| crystal | symmetry | case | functional | remark | result |
|---|---|---|---|---|---|
| ordered Cd0.5Zn0.5Te | P3m1, No. 156 | pressure: 1.5 GPa | WC | - | computed VBM–CBM gap 0.80 eV |
| Fe3Mn | R-3m, No. 166 | +1% (11-20) biaxial strain, out-of-plane dimension fixed | DFT (PBEsol) | - | average DOS within approximately ±0.2 eV of the Fermi level 1.179 states/eV per atom; average Fermi velocity 2.644 10⁵ m/s; spin polarization P close to the Fermi level 52.33 %; largest on-site spin moment 2.077 Bohr magnetons; mean in-plane stress σ_∥ (positive = tensile) 5.336 GPa |
| CSi5 | I-4m2, No. 119 | - | PET-MAD-S 1.6 (machine-learned potential) | - | average volume per atom 16.4 Å³ per atom |
| AlSb | P4/mmm, No. 123 | - | DFT (PBEsol) | doubtful | average DOS within approximately ±0.2 eV of the Fermi level 0.489 states/eV per atom; average Fermi velocity 9.347 10⁵ m/s |
| Li2N2S3O3 | C2, No. 5 | - | PBE+D3 | - | conduction-band effective mass 1.27 m_e |
| FePTe3 | - | 2D form, uniaxial strain of +4% in the sheet plane, transverse to the shortest primitive vector, no Poisson relaxation | DFT-LDA | - | strain-induced change in total energy 13.44 meV atom⁻¹; 2D uniaxial stress σ (positive in tension) 2.716 N/m; average DOS within approximately ±0.2 eV of the Fermi level 0.566 states/eV per atom |
| NiPdCoFe | Pmmm, No. 47 | - | DFT (PBE) | - | average DOS within approximately ±0.2 eV of the Fermi level 0.724 states/eV per atom; spin polarization P close to the Fermi level -60.58 %; largest on-site spin moment 2.925 Bohr magnetons |
| Sn2CdZnO6 | R3, No. 146 | - | DFT (PBE) | - | average volume per atom 12.7 Å³ per atom |
| Sn6Cu2Ag3Co | P-3m1, No. 164 | - | DFT (PBEsol) | - | lattice parameter along the a axis 4.150 angstrom; unit-cell edge length c 16.02 angstrom; crystallographic density D_x 8.492 g/cm^3; average distance from each atom to its closest neighbor 2.639 angstrom; minimum distance from Cu to its nearest neighbors 2.437 angstrom; maximum distance from Cu to its first-shell neighbors 2.746 angstrom |
| Ti2ZrHfN4 | R3m, No. 160 | (0001) in-plane biaxial strain of +1% | DFT (PBE) | - | ε_zz (z normal to the (0001) plane) -0.755 % |
| AgMo | Cmmm, No. 65 | +1.2% axial strain in the [100] direction | DFT (PBEsol) | - | computed VBM–CBM gap 0.00 eV |
| AlInO3 | P6_3/mmc, No. 194 | +2% (10-10) biaxial strain, out-of-plane dimension fixed | DFT (PBE) | - | average distance from each atom to its closest neighbor 1.980 angstrom; minimum distance from Al to its nearest neighbors 1.906 angstrom; maximum distance from Al to its first-shell neighbors 1.938 angstrom |
| zinc-blende CdTe | F-43m | on the lattice of HgTe | DFT (PBEsol) | - | average distance from each atom to its closest neighbor 2.820 angstrom; average Cd-site bond length (4 nearest neighbors) 2.820 angstrom |
| Bi3Te2Se | P3m1, No. 156 | (0001) in-plane biaxial strain of -1% | PBE+D3(BJ) | - | strain-induced change in total energy 1.340 meV atom⁻¹; mean in-plane stress σ_∥ (positive = tensile) -0.684 GPa |
| ordered Sn0.2Si0.8C | R3m, No. 160 | (10-10) in-plane biaxial strain of +2% | PET-OMat-S (machine-learned potential) | - | strain-induced change in total energy 12.39 meV atom⁻¹; mean in-plane stress σ_∥ (positive = tensile) 8.345 GPa |
| ordered W0.5Mo0.5Te2 | - | 2D form | DFT (PBE) | - | ionisation energy 4.79 eV |